{"formula": "H_i in a-In-Zn-O (In:Zn = 2:1)", "case": "168-atom sample no. 8", "xc": "HISS + transition-state theory with r2SCAN prefactors", "remark": "a learned potential made the glass; the activation energy is too high, to judge by measurements; the highest saddle's energy is only estimated; corrected for the glass's own relaxation", "log10 of the defect diffusion coefficient in cm²/s for charge state +1 at 100 °C": -19.3, "log10 of the defect diffusion coefficient in cm²/s for charge state +1 at 200 °C": -15.3, "log10 of the defect diffusion coefficient in cm²/s for charge state +1 at 300 °C": -12.7, "log10 of the defect diffusion coefficient in cm²/s for charge state +1 at 400 °C": -10.9}
{"formula": "gaseous SiFI2⁺", "case": "cation of: fluorodiiodosilyl radical", "xc": "ωB97M-V//ωB97X-D3(BJ)", "ground state multiplicity M": 1}
{"formula": "aqueous conversion of [Bi(OH)2(H2O)4]⁺ (roughly octahedral, singlet) to [Bi(OH)2(H2O)3]⁺ (square pyramidal, singlet)", "case": "balanced by liquid water", "xc": "LC-ωPBE-D3(BJ)/SMD//B3LYP-D4 with no outer waters", "remark": "not checked against measurements", "standard Gibbs free energy change at 25 °C [kJ mol⁻¹]": -15.1}
{"formula": "gas-phase reaction Ti(OMe)4 + H2 → TiH(OMe)3 + MeOH", "xc": "transition-state theory on PBE0-D3(BJ)", "remark": "not checked against measurements; the saddle lies below the separated products", "log10(k_obs/s⁻¹) under pseudo-first-order conditions, 100 Pa co-reactant, 200 °C": -10.8, "log10(k_obs/s⁻¹) under pseudo-first-order conditions, 100 Pa co-reactant, 300 °C": -8.2, "log10(k_obs/s⁻¹) under pseudo-first-order conditions, 100 Pa co-reactant, 400 °C": -6.4}
{"formula": "HBr adsorbed on bare Ti-terminated TiN(111)", "case": "coverage 1.08 per nm², intact", "xc": "vdW-DF2", "remark": "at best metastable, as a reacted form is lower in r2SCAN+rVV10", "shortest Br(adsorbate)-Ti(surface) bond length [angstrom]": 2.74}
{"formula": "γ-TiCu", "case": "r2SCAN structure", "xc": "r2SCAN", "average carrier speed at the Fermi level [×10⁵ m/s]": 4.27}
{"formula": "loss of one H atom from adsorbed CH₃NH₂ to the surface, forming CH₂NH₂* and H*, on Al-terminated RuAl(100)", "xc": "harmonic transition-state theory on rev-vdW-DF2", "remark": "this method missed its lab check on barriers; the program warned about an electronic state", "lg(k_fwd/s⁻¹) at 200 °C": -1.7, "lg(k_fwd/s⁻¹) at 300 °C": 0.7, "lg(k_fwd/s⁻¹) at 400 °C": 2.5}
{"formula": "clean W(110) surface versus an a-SiO₂ surface with 4.1 OH groups per nm²", "case": "initial uptake of tetrakis(ethylmethylamido)hafnium after the inhibitor (dimethylamino)trimethylsilane (100 Pa; a full layer wherever it stays), precursor at 10 Pa", "xc": "transition-state theory on r2SCAN+rVV10 (no better than guessing on published processes)", "remark": "this method missed its lab check on sticking probabilities; first steps on ideal surfaces, not a film's selectivity; one patch of a glass that a learned potential made; the slab has a lower form; this approach missed its lab check on selectivity; uptake on SiO2 may be too high; uptake on W(110) may be too high", "log10 of the uptake rate ratio of W(110) to SiO₂ at 150 °C": 9.3, "log10 of the uptake rate ratio of W(110) to SiO₂ at 250 °C": 7.6}
{"formula": "Pca2₁ Hf₀.₅Zr₀.₅O₂ with 12.5% Sc on cation sites, compensated by vacancies on 3.12% of O sites", "case": "stress-free, one quasi-random Hf14Zr14Sc4O62 cell, single domain, axis 1 the long one and 3 along the polarization as counted from fluorite", "xc": "LDA", "remark": "not checked against measurements; the polar phase is strongly distorted", "stress-form piezoelectric constant (e31) [C/m2]": 0.89, "stress-form piezoelectric constant (e32) [C/m2]": -0.95, "stress-form piezoelectric constant (e15) [C/m2]": 0.36, "stress-form piezoelectric constant (e24) [C/m2]": 1.04}
{"formula": "the product complex of the gas-phase ligand exchange ZrF4 + SiH2Cl2 → ZrClF3 + SiH2ClF", "case": "singlet", "xc": "PBE0-D3(BJ)//ωB97X-D3(BJ)", "remark": "not checked against measurements", "H − H(separated reactants) at 298 K [kJ mol⁻¹]": -48.1}
{"formula": "hydrogen-passivated Ge(100)-2×1 surface with one hydrogen atom on each dimer atom", "case": "etch step (*Ge)2(*GeH)GeH + HF(g) + H2O(g) → (*Ge)2(*GeH)GeF + H2(g) + H2O(g) (HF replacing H, with H2O as the proton's relay), 1.28 nm² cell", "xc": "HSE06-D3(BJ)//r2SCAN+rVV10 with a ωB97M-V cluster correction", "remark": "r2SCAN+rVV10 missed its lab check on barriers", "E_a (from the adsorbed state) [eV]": 1.77, "energy of the transition state with respect to the infinitely separated reactants [eV]": 1.04, "reverse barrier from the adsorbed products [eV]": 1.81}
{"formula": "InGaZnO4", "sg": "P2/m", "case": "N on O's site next to Zn on Ga's site, Ga and Zn ordered in rows, charge +1, spin 1/2, on the O site with 2 Ga and 2 Zn at a mean 1.99 Å, about Cs symmetry", "xc": "HSE06", "remark": "this charge is never the stable one", "net spin magnetization summed over all Ga sites [electrons]": 0.00, "net spin magnetization summed over all In sites [electrons]": 0.00, "net spin magnetization summed over all N sites [electrons]": 0.54, "net spin magnetization summed over all O sites [electrons]": 0.40, "net spin magnetization summed over all Zn sites [electrons]": 0.06}